Calculated properties

| Crystal | Functional | Remark | Result |
|---|---|---|---|
| amorphous Zr50Pb25Ti25 oxide | r²SCAN | a learned potential made the glass | static dielectric constant ε_0 24.0 |
| amorphous Zr62La38 oxynitride with 50% N | r2SCAN with HSE06's shift | a learned potential made the glass | computed Tauc band gap 3.06 eV; refractive index at 633 nm 2.519 |
| a-(SiO2)0.784(La2O3)0.136(CaO)0.08 | r2SCAN+rVV10 | a learned potential made the glass | material density 3.526 g/cc; Young's modulus 71.5 GPa; average cation coordination number 4.89; bond length (mean) 2.001 Å; E_form -3.20 eV/atom |
| a-Ta0.45Si0.35La0.2O1.65N0.31 | HSE06 | a learned potential made the glass | computed E_g including tail states 4.06 eV |
| a-Ga14Ge32S54 (at.%) | r2SCAN+D3 | a learned potential made the glass | computed E_g excluding tail states 2.07 eV |
| a-(La2O3)0.333(HfO2)0.56(PbO)0.107 | r²SCAN | a learned potential made the glass | static dielectric constant ε_0 23.4 |
| a-(ZrO2)0.595(Bi2O3)0.19(TiO2)0.214 | r2SCAN+rVV10 | a learned potential made the glass | material density 6.314 g/cc; Young's modulus 95.7 GPa; average cation coordination number 5.94; bond length (mean) 2.149 Å; E_form -2.93 eV/atom |
| Fe62Co20Y5B13 amorphous alloy (at.%) | r²SCAN | a learned potential made the glass | material density 7.357 g/cc; average coordination number Z 12.1; bond length (mean) 2.546 Å; E_form 0.0415 eV/atom |
| amorphous Si67K28Li5 oxide | r²SCAN | a learned potential made the glass | static dielectric constant ε_0 6.06 |
| a-(ZnO)0.652(Ga2O3)0.124(WO3)0.225 | r²SCAN | a learned potential made the glass | static dielectric constant ε_0 13.0 |
| a-(TiO2)0.936(Nb2O5)0.064 | r2SCAN with HSE06's shift | a learned potential made the glass | computed Tauc band gap 4.01 eV; refractive index at 633 nm 2.425 |
| Co54Ni26B20 amorphous alloy (at.%) | r²SCAN | a learned potential made the glass | material density 8.387 g/cc; average coordination number Z 12.1; bond length (mean) 2.393 Å; E_form 0.0182 eV/atom |
| amorphous Si61Al39 oxynitride with 40% N | r2SCAN+rVV10 | a learned potential made the glass | material density 2.876 g/cc; Young's modulus 162 GPa; average cation coordination number 4.09; bond length (mean) 1.744 Å; E_form -2.22 eV/atom |
| Fe64Co15Ge7B14 amorphous alloy (at.%) | r²SCAN | a learned potential made the glass | material density 7.659 g/cc; average coordination number Z 12.2; bond length (mean) 2.510 Å; E_form 0.0376 eV/atom |
| a-SnO2–ZnO (80 mol% SnO2, 20 mol% ZnO) | r2SCAN+rVV10 | a learned potential made the glass | material density 6.489 g/cc; Young's modulus 120 GPa; average cation coordination number 5.61; bond length (mean) 2.058 Å; E_form -1.72 eV/atom |
| a-Ge16Te50S34 (at.%) | r2SCAN with HSE06's shift | a learned potential made the glass | refractive index at 1550 nm 3.483 |